Simulation summary

compound & system & method & remark & result \\
\hline
amorphous Ga-Zn-O with Ga:Zn = 2:1 & O atom (neighbours Ga at 1.81 Å (which has 4 O), Ga at 1.84 Å (4 O), Zn at 2.04 Å (4 O)), defect-free quenched configuration #1, spectral broadening 1 eV, measured ZnO peak used as the energy calibration standard & LAK with a full core hole on r2SCAN geometries & not checked against measurements; a learned potential made the glass & absolute height of the 1st of 3 peaks in the oxygen K-edge absorption spectrum 1.28 Mb; maximum cross-section σ_max of O K-edge absorption peak 2 of 3 0.57 Mb; σ_peak (O K-edge XAS, peak 3 of 3) 0.38 Mb \\
a-InGaZnO4 at a low density of 5.24 g/cm³ & O atom (neighbours Ga at 1.83 Å (which has 4 O), Zn at 1.88 Å (3 O), Zn at 1.90 Å (3 O); 3.28 Å from the defect) at an O vacancy (charge 0; the missing O was bonded to 1 In and 2 Zn; nearest metals In at 1.7 Å, Zn at 1.7 Å, Zn at 2.9 Å, Ga at 3.1 Å and Ga at 3.3 Å), broadening = 1 eV, energy calibrated to expt. ZnO peak & LAK with a full core hole on r2SCAN geometries & not checked against measurements; a learned potential made the glass & absolute height of the 1st of 2 peaks in the oxygen K-edge absorption spectrum 1.24 Mb; maximum cross-section σ_max of O K-edge absorption peak 2 of 2 0.89 Mb \\
amorphous InGaZnO_x (In/Ga/Zn molar ratio 2/3/1) & O atom (neighbours Ga at 1.84 Å (which has 4 O), In at 2.10 Å (5 O), In at 2.18 Å (6 O)), defect-free quenched configuration #8, spectral broadening 1 eV, measured ZnO peak used as the energy calibration standard & r2SCAN with half a core hole & not checked against measurements; a learned potential made the glass & absolute height of the 1st of 4 peaks in the oxygen K-edge absorption spectrum 1.26 Mb; maximum cross-section σ_max of O K-edge absorption peak 2 of 4 0.78 Mb; σ_peak (O K-edge XAS, peak 3 of 4) 0.90 Mb; O K-edge absorption cross section at the 4th of 4 peaks 0.52 Mb \\
amorphous Ga-Zn-O with Ga:Zn = 5:1 & mean spectrum of 8 random O atoms, defect-free quenched configuration #6, spectral broadening 1 eV, measured ZnO peak used as the energy calibration standard & r2SCAN with half a core hole & not checked against measurements; a learned potential made the glass & O K-edge XAS cross section at the maximum of the sole peak 1.10 Mb \\
amorphous In-Ga-O with In:Ga = 1:1 & O atom (neighbours Ga at 1.89 Å (which has 4 O), Ga at 1.89 Å (4 O), Ga at 1.98 Å (5 O)), defect-free quenched configuration #7, spectral broadening 1 eV, measured ZnO peak used as the energy calibration standard & r2SCAN with half a core hole & not checked against measurements; a learned potential made the glass & absolute height of the 1st of 3 peaks in the oxygen K-edge absorption spectrum 1.25 Mb; maximum cross-section σ_max of O K-edge absorption peak 2 of 3 0.99 Mb; σ_peak (O K-edge XAS, peak 3 of 3) 1.26 Mb \\
amorphous InGaZnO_x (In/Ga/Zn molar ratio 1/3/6) & O atom (of a hydroxyl; neighbours Zn at 1.99 Å (which has 4 O), Zn at 2.01 Å (4 O), Zn at 2.04 Å (4 O); H at 0.971 Å; 0.97 Å from the defect) at interstitial H (charge +1; as a hydroxyl; nearest metals Zn at 2.5 Å, Zn at 2.5 Å, Zn at 2.6 Å, Ga at 3.1 Å and In at 3.6 Å), broadening = 1 eV, energy calibrated to expt. ZnO peak & r2SCAN with half a core hole & not checked against measurements; a learned potential made the glass; includes a lasting rearrangement of the glass & O K-edge XAS cross section at the maximum of the sole peak 1.49 Mb \\
amorphous InGaZnO_x (In/Ga/Zn molar ratio 1/4/1) & O atom (neighbours Ga at 1.85 Å (which has 4 O), Ga at 1.90 Å (5 O), In at 2.12 Å (6 O); 3.77 Å from the defect) at an O vacancy (charge +2; the missing O was bonded to 2 Ga and 1 Zn; nearest metals Zn at 2.0 Å, Ga at 2.4 Å, Ga at 3.0 Å, Zn at 3.5 Å and In at 3.6 Å), broadening = 1 eV, energy calibrated to expt. ZnO peak & LAK with a full core hole on r2SCAN geometries & not checked against measurements; a learned potential made the glass & absolute height of the 1st of 2 peaks in the oxygen K-edge absorption spectrum 1.08 Mb; maximum cross-section σ_max of O K-edge absorption peak 2 of 2 0.91 Mb \\
amorphous Ga-Zn oxide (Ga:Zn = 1:2) & O atom (neighbours Ga at 1.92 Å (which has 5 O), Zn at 1.93 Å (4 O), Zn at 1.94 Å (4 O)), defect-free, quenched sample 2, 1 eV broadening, energy scale calibrated to ZnO's measured peak & r2SCAN with half a core hole & not checked against measurements; a learned potential made the glass & absolute height of the 1st of 3 peaks in the oxygen K-edge absorption spectrum 1.17 Mb; maximum cross-section σ_max of O K-edge absorption peak 2 of 3 0.88 Mb; σ_peak (O K-edge XAS, peak 3 of 3) 0.57 Mb \\